Computed values

Task: estimate the HISS+SOC result for a two-dimensional (2D) nanosheet of Ga₃TeSeS (space group Cm, No. 8) (1-layer) (remark: doubtful).
Answer: EA 3.34 eV

Task: estimate the r2SCAN result for a neutral Se vacancy (site 4 of 7) in SnPt3SSe7 (space group P3m1) (36-atom cell).
Answer: mean density of states in a window of roughly ±0.4 eV centred on E_F 0.193 states/eV per atom